According to DFT (r2SCAN), CuTaNbSb3 [I212121, No. 24] has a density of states within about 0.4 eV of the Fermi level of 0.524 states/eV per atom and an energy of mixing from CuNb2Sb3 and CuTa2Sb3 in the P-4m2 structure of -1.386 meV/atom.
According to r2SCAN+D3(BJ), a phosphorus atom occupying a selenium lattice site (next to 2 Hf and 1 V) in Hf2ZrV2Se10 [C2/m, No. 12] (10% P) has a density of states within about 0.4 eV of the Fermi level of 0.361 states/eV per atom, a spin polarisation near the Fermi level of 51.86 %, a net spin moment of the cell of 1.475 μB and a largest spin moment on one atom of 1.502 μB.
At the DFT-PBEsol level, ordered Y2CoNi3Si0.5Ge3.5 [I-42m, No. 121] shows a density of states within about 0.4 eV of the Fermi level of 0.546 states/eV per atom, a spin polarisation near the Fermi level of 0.93 %, a largest spin moment on one atom of 0.596 μB and an energy of mixing from Y2CoNi3Ge4 and Y2CoNi3Si4 in the P-4m2 structure of 0.637 meV/atom.
At the DFT (LDA) level, Y3Zn9Al2 [C2/m, No. 12] shows a density of states within about 0.4 eV of the Fermi level of 0.474 states/eV per atom.